At the PBEsol level, Ba2C2Br (space group C2/c) shows an E_f of -0.72 eV/atom.

At the HSE06 level, MgAu2Ga (space group Fm-3m) shows an E_f of -0.39 eV/atom.